Computed values

Si(100)-(2×1) in the aligned arrangement of OH and H, one of each per dimer, the OH all on the same side of the row, one impact of a neutral 25 eV Ar atom, 0° incidence, aim 0.1 Å from the highest Si atom, line of flight 0.97 Å from H at +2.0 Å and 0.73 Å from O at +1.5 Å relative to the top, T_slab = 0 K / RPBE on r2SCAN geometries (remark: not checked against measurements; a longer run might end differently; one trajectory, not a mean) / ΔE from the pre-impact slab and free projectile to the relaxed slab and everything that left it, at rest 3.58 eV
initially bare monoclinic HfO2(-111), after adding 10.7 HF per nm², one impact of a neutral 25 eV Ar atom, 0 K slab, normal-incidence trajectory whose line lies 1.26 Å from H 0.3 Å under the top and 1.79 Å from F 0.2 Å under the top / r2SCAN+rVV10 on r2SCAN geometries (remark: not checked against measurements; a longer run might end differently; one trajectory, not a mean) / ΔE from the pre-impact slab and free projectile to the relaxed slab and everything that left it, at rest 3.83 eV